| compound | space group | case | functional | remark | result |
|---|---|---|---|---|---|
| ZrSnSe₄ (zirconium tin selenide) | Pmn2₁ | 2D form, 3-layer stack | HSE06+D3(BJ) | doubtful | computed Eg (direct) 0.789 eV |
| NaMgCuF₆ (sodium magnesium copper fluoride) | P312 | - | HSE | - | computed largest eigenvalue gap in the neighborhood of the Fermi level 4.952 eV; computed gap between the highest occupied and lowest unoccupied levels 4.147 eV; maximum local spin moment 1.300 Bohr magnetons |